DFT results

We ran HSE06 on Ga_Zr–Cl_O in monoclinic ZrO2 (q = +1, S = 1/2, 3-fold coordinated O site with a mean Zr–O distance of 2.09 Å, approximate C1 symmetry) (remark: this charge is never the stable one) and found that its total net spin on chlorine atoms is 0.02 electrons, its total net spin on gallium atoms is 0.00 electrons, its total net spin on oxygen atoms is 1.02 electrons and its total net spin on zirconium atoms is -0.04 electrons.